When Pb₃CdSe₂Te₂ in R-3m, No. 166 is calculated with GFN1-xTB (tight binding), the softest optical mode frequency at q = 0 (negative if unstable) is 43.30 cm^-1.

We ran GGA-PBEsol on Mg₂Y₃Hf in P4/mmm, No. 123 and found that its softest optical mode frequency at q = 0 (negative if unstable) is 62.33 cm^-1.